* Ag6Al (space group C2/m), (001) surface, 18.8 Å film: LDA (VWN) (remark: doubtful: it includes the strain energy of another functional's geometry) surface energy 1.34 J/m²
* D4 silver antimony telluride(110), d_slab = 12.0 Å: GGA-PBEsol surface energy 0.38 J/m²
* La5In3 (space group I4/mcm), (101) surface, 8.3 Å film: r²SCAN surface energy 0.84 J/m²
* Pd13Ni2(010) (space group P-1), d_slab = 12.6 Å: GGA-PBEsol surface energy 1.98 J/m²
* ZrPtSi(10-10) (space group P-62m), d_slab = 15.1 Å: PET-MAD-S 1.6+D3(BJ) (machine-learned potential) surface energy 2.54 J/m²
* half-Heusler ScNiBi(110) (space group F-43m), d_slab = 4.4 Å: LDA (remark: doubtful: it includes the strain energy of another functional's geometry) surface energy 1.33 J/m²
* Pt3Ni(11-20) (space group R-3m), d_slab = 6.8 Å: MEAM (force field) surface energy 2.06 J/m²
* MnFe2Co2(010) (space group Fmmm), d_slab = 7.9 Å: MACE-MPA-0 (machine-learned potential) surface energy 2.39 J/m²
* Au3Ge2(100) (space group P-1), d_slab = 9.8 Å: LDA (remark: doubtful: it includes the strain energy of another functional's geometry) surface energy 0.98 J/m²
* LaPt4CuGa2 (space group R-3m), (11-20) surface, 8.5 Å film: GGA-PBEsol surface energy 1.45 J/m²
* ordered Cd0.5Zn0.5S0.5Se0.5(100) (space group Pmn21), d_slab = 8.1 Å: Stillinger-Weber (force field) surface energy 0.93 J/m²
* HfV6Ge6 (space group P6/mmm), (10-11) surface, 3.9 Å film: PET-MAD-S 1.6 (machine-learned potential) surface energy 1.89 J/m²
* In3Te(001) (space group Pnma), d_slab = 9.7 Å: r²SCAN (remark: doubtful: it includes the strain energy of another functional's geometry) surface energy 0.25 J/m²
* GeO2 (germania) (space group Pnma), (100) slab, d_slab = 7.2 Å: r²SCAN surface energy 1.29 J/m²
* SrGeF6 (strontium hexafluorogermanate) (space group R-3m), (11-20) slab, d_slab = 10.7 Å: optB88-vdW surface energy 0.46 J/m²
* CuFeSb(100) (space group P4/nmm), d_slab = 7.7 Å: r²SCAN surface energy 1.15 J/m²
* Sc4PS4 (space group I4/m), (110) surface, 5.8 Å film: r²SCAN surface energy 1.15 J/m²
* RhCo(001) (space group I41/amd), d_slab = 12.9 Å: BLYP (remark: doubtful: it includes the strain energy of another functional's geometry) surface energy 1.78 J/m²
* Ba5Mg (space group P4/mmm), (110) surface, 12.3 Å film: PET-MAD-S 1.6 (machine-learned potential) surface energy 0.32 J/m²
* RbMgIrCl6(11-20) (space group P312), d_slab = 12.5 Å: r²SCAN+SOC (remark: doubtful: it includes the strain energy of another functional's geometry) surface energy 0.40 J/m²
* ordered LaAs0.5Sb0.5(110) (space group P4/mmm), d_slab = 18.9 Å: GGA-PBEsol surface energy 0.57 J/m²
* ZrNb2CN2 (space group P-3m1), (10-10) surface, 8.2 Å film: HSE (remark: doubtful: it includes the strain energy of another functional's geometry) surface energy 2.35 J/m²
* InAuSb2(11-20) (space group P3m1), d_slab = 8.6 Å: r²SCAN+D4 (remark: doubtful: it includes the strain energy of another functional's geometry) surface energy 0.27 J/m²
* Sc2Se (space group Pnma), (100) surface, 10.8 Å film: vdW-DF3-opt1 (remark: doubtful: it includes the strain energy of another functional's geometry) surface energy 1.10 J/m²